First-principles data

HSE06 hybrid DFT run on missing O atom near the interface of amorphous HfO2 with amorphous SiO2, interface 1, depth 3.1 Å into a-SiO2, 2 silicon neighbors (remark: one site in one model; this method missed its lab check; includes rebonding) finished: vertical trap level E_T − E_V(a-HfO2) for charge -1 → 0 = 3.22 eV, reorganization energy in the final charge state, q = -1 → 0 = 1.77 eV, configuration-coordinate difference ΔQ between the 0 and -1 charge states = 8.3 amu^½ Å